Computed values

Q: What does DFT-HSE06 give for CdScSe2 (R-3m)?
A: The computed energy gap is 0.00 eV.

Q: What does HSE06+D3(BJ) give for TaS2 (Cm)?
A: The computed energy gap is 0.00 eV.

Task: estimate the PBE0 result for ordered Sn0.125Si0.875 (I-42m) (under 4 GPa).
Answer: computed energy gap 1.55 eV

Q: What does DFT-HSE06 give for CuSnF6 (P-1) (-3% uniaxial strain along [010])?
A: The computed energy gap is 4.33 eV.

Task: estimate the revTPSS result for InGa3Sb2As2 (P3m1).
Answer: computed energy gap 0.00 eV

Task: estimate the vdW-DF2 result for Ga4NP2Sb (P3m1) (ε_[1-100] = +2%, uniaxial).
Answer: computed energy gap 0.00 eV

Q: What does HSE12+SOC give for TiTeSe (Cm)?
A: The computed energy gap is 0.00 eV.

Q: What does DFT-HSE06 give for FeCu4S4 (I-42m) (under 1.5 GPa)?
A: The computed energy gap is 0.00 eV.

Q: What does TM give for TiAl3-type TaPd3 ((001) biaxial strain, ε = -1.5%)?
A: The computed energy gap is 0.00 eV.

Q: What does MS0 give for TaWNb2P4 (Fmm2)?
A: The computed energy gap is 0.00 eV.

Q: What does DFT-HSE06 give for Na2InBi (Cmcm)?
A: The computed energy gap is 0.00 eV.

Q: What does DSH give for La7YSe12 (C2)?
A: The computed energy gap is 3.08 eV.